Ca3IrN3 (space group Cmcm) by r2SCAN meta-GGA → nearest-neighbour Ir–N distance 1.91 Å, nearest-neighbour Ca–N distance 2.35 Å
rhombohedral samarium oxyfluoride by r2SCAN meta-GGA → rms vibrational amplitude of samarium in the c direction at 298 K 0.064 Å, Sm RMS displacement ⊥ c at 298 K 0.063 Å, rms vibrational amplitude of oxygen in the c direction at 298 K 0.076 Å, O RMS displacement ⊥ c at 298 K 0.073 Å, rms vibrational amplitude of fluorine in the c direction at 298 K 0.085 Å, F RMS displacement ⊥ c at 298 K 0.089 Å
Al2SiS (space group I-42d) by r2SCAN meta-GGA → average frequency weighted by the Al partial VDOS 275 1/cm, average frequency weighted by the Si partial VDOS 313 1/cm, average frequency weighted by the S partial VDOS 245 1/cm
Sn3Pt2IrY3 (space group P-62m) by PBEsol with spin–orbit coupling → electron-phonon coupling strength 0.28, relative contribution of the three lowest phonon branches to λ 24 %, critical temperature for superconductivity 0.00 K, superconducting critical temperature Tc (anisotropic calculation) 0.00 K, γ (with electron-phonon mass enhancement) 12 mJ/(K² mol of formula units), total DOS at the Fermi level (both spins) 0.46 per eV per atom